GGA-PBEsol predicts that Lu₃N₂ (P3̄m1, no. 164) has a formation enthalpy of -1.5 eV/atom. HSE06 hybrid DFT gives TaAu3 (P63/mmc) (on the lattice of TaRh3) (remark: doubtful: the average over energy may be far from the value at the Fermi level itself, and can even change the other way) a density of states within about 0.2 eV of the Fermi energy of 0.460 states/eV per atom. Tersoff (force field) gives Si3C (R3m) (at 5 GPa) an atomic volume of 14 A^3/atom. r2SCAN meta-GGA gives ScBiS₃ (R3c, no. 161) an atomic volume of 24 A^3/atom. PET-OMat-S (machine-learned potential) predicts that NaBC (P63/mmc) (+1.5% biaxial strain in the (0001) plane) has an atomic volume of 10 A^3/atom. DFT-LDA predicts that GaAl₃PSb₃ (Cm, no. 8) has a formation enthalpy of -0.2 eV/atom. WC predicts that RbAlO₂ (rubidium aluminate) (I4̄2d, no. 122) has a calculated VBM–CBM gap of 3.8 eV. r2SCAN meta-GGA predicts that Zn₄Se₃Te (Cm, no. 8) (remark: without LO-TO splitting) has a highest Γ-point phonon frequency of 212 1/cm. r2SCAN+D3(BJ) predicts that FeCoS₂ (P4̄m2, no. 115) has a density of states within about 0.4 eV of the Fermi energy of 0.485 states/eV per atom, a maximum phonon frequency at Γ (simulation cell) of 426.6 1/cm and an alloy formation enthalpy from the P4/nmm parent compounds FeS and CoS of -33.70 meV per atom. GGA-PBEsol predicts that CoNi₃Mn₂ (P3m1, no. 156) has a net magnetization of 0.5 μB/atom. GW (G0W0@PBE) predicts that MgHgO₂ (R3̄m, no. 166) has a calculated minimum direct band gap of 3.446 eV. r2SCAN meta-GGA predicts that Nb₂ZnC (P6₃/mmc, no. 194) has a lowest zone-center optical phonon frequency (negative if imaginary) of 68.66 1/cm. r2SCAN+D3(BJ) gives ZrSn₃S₆Te₂ (P3m1, no. 156) a lowest zone-center optical phonon frequency (negative if imaginary) of 16.16 1/cm. r2SCAN+SOC gives LuZn₂In (Fm3̄m, no. 225) an atomic volume of 19 A^3/atom. r2SCAN0 gives gamma′-gallium monoselenide (R3̄m, no. 166) a calculated VBM–CBM gap of 2.6 eV. Experiment gives GaSe (phase not stated) a band gap of 2.13 eV (low temperature, exciton energy plus binding energy, exciton spectroscopy). r2SCAN meta-GGA gives ScLiZnAl (F4̄3m, no. 216) an atomic volume of 16 A^3/atom.